Q: What does PBEsol give for W<sub>4</sub>S<sub>5</sub>Se<sub>3</sub> in #6 (Pm order with 35% unlike pairs) (remark: doubtful: it includes the strain energy of another functional's geometry)?
A: The energy relative to the Pm order with 45% unlike pairs is 5.509 meV/atom.